the pre-reaction complex of the gas-phase ligand exchange Mo(CH₂CHCH₂)₄ + AlH₃ → MoH(CH₂CHCH₂)₃ + AlH₂(CH₂CHCH₂) (singlet) was studied in PW6B95-D3(BJ)//ωB97X-D3(BJ) (remark: not checked against measurements), where its ΔH(298 K) relative to separated reactants equals -41.6 kJ/mol.
Within PBE0-D3(BJ)//ωB97X-D3(BJ), the reactant complex of the gas-phase protolysis Ni(Me-amd)2 + HCOOH → Ni(Me-amd)(HCOO) + HMe-amd (singlet; HMe-amd: N,N'-dimethylacetamidine, Me-amd: N,N'-dimethylacetamidinate) (remark: not checked against measurements) is found to have a ΔH(298 K) relative to separated reactants of -55.0 kJ/mol.
Within PW6B95-D3(BJ)//ωB97X-D3(BJ), the reactant complex of the gas-phase ligand exchange SnCl2 + SiH3N(CH3)2 → Sn(N(CH3)2)Cl + SiH3Cl (singlet) (remark: not checked against measurements) is found to have a ΔH(298 K) relative to separated reactants of -80.0 kJ/mol.
an intermediate complex in the gas-phase protolytic reaction between Mo(CH₂CHCH₂)₄ and HCl forming Mo(CH₂CHCH₂)₃Cl and CH₃CHCH₂ (singlet, whose only reacting bonds are the old Mo-C and the new H-C) was studied in ωB97M-V//ωB97X-D3(BJ) (remark: not checked against measurements), where its ΔH(298 K) relative to separated reactants equals 56.4 kJ/mol.